Simulation summary

CsAuBr₂Cl (space group Cm, monoclinic), shear strain of +2.25% between the [100] and [010] directions; MACE-MPA-0 (machine-learned potential); energy relative to the unstrained cell: 0.084 meV/atom; shear stress: 0.044 GPa
HfZr₂Ni₃Al₃ (space group Amm2, orthorhombic), (001)-plane biaxial strain: +2.25%; MACE-MPA-0 (machine-learned potential); energy relative to the unstrained cell: 9.876 meV/atom; mean in-plane stress, positive in tension: 4.239 GPa
ordered Sn₀.₀₆₂₅Si₀.₂₅Ge₀.₆₈₇₅ (space group Pm, monoclinic), ε_biax = +2% in the (010) plane, all other strains zero; MACE-MPA-0 (machine-learned potential); energy relative to the unstrained cell: 9.806 meV/atom; mean in-plane stress, positive in tension: 3.186 GPa
LuNaSSe (space group I4₁md, tetragonal), ε_[110] = +1%, uniaxial; PET-MAD-S 1.6 (machine-learned potential); energy relative to the unstrained cell: 0.689 meV/atom; uniaxial stress, positive in tension: 0.960 GPa
ferroelectric LiNbO₃ (space group R3c, rhombohedral), (101̄0)-plane biaxial strain: -1%; PET-OMat-S (machine-learned potential); energy relative to the unstrained cell: 1.521 meV/atom; mean in-plane stress, positive in tension: -2.233 GPa
AgBiO₂ (space group C2/m, monoclinic), ε_[001] = +2.4%, uniaxial; PET-OMat-S (machine-learned potential); energy relative to the unstrained cell: 1.546 meV/atom; uniaxial stress, positive in tension: 0.964 GPa
Ge₃Si₂C (space group P3m1, trigonal), (112̄0)-plane biaxial strain: +2%; PET-OMat-S (machine-learned potential); energy relative to the unstrained cell: 8.231 meV/atom; mean in-plane stress, positive in tension: 3.432 GPa
AlBN₂ (space group P3m1, trigonal), (0001)-plane biaxial strain: -2.4%; PBEsol; energy relative to the unstrained cell: 17.57 meV/atom; mean in-plane stress, positive in tension: -14.83 GPa
ScPb₂NbO₆ (space group Pmm2, orthorhombic), ε_[010] = +1.5%, uniaxial; MACE-MPA-0+D3(BJ) (machine-learned potential); energy relative to the unstrained cell: 1.631 meV/atom; uniaxial stress, positive in tension: 2.475 GPa
ScInGa₂O₆ (space group R3, rhombohedral), ε_[11̄00] = -3.6%, uniaxial; MACE-MPA-0 (machine-learned potential); energy relative to the unstrained cell: 9.580 meV/atom; uniaxial stress, positive in tension: -7.625 GPa
Nb₂W₃ (space group Fmmm, orthorhombic), ε_biax = +3% in the (001) plane, all other strains zero; PET-MAD-S 1.6 (machine-learned potential); energy relative to the unstrained cell: 37.88 meV/atom; mean in-plane stress, positive in tension: 11.46 GPa
Hf3Nb4C3N4 (space group Cm), -1% uniaxial strain along [010]; SevenNet-l3i5 (machine-learned potential); energy relative to the unstrained cell: 1.103 meV/atom; uniaxial stress, positive in tension: -3.038 GPa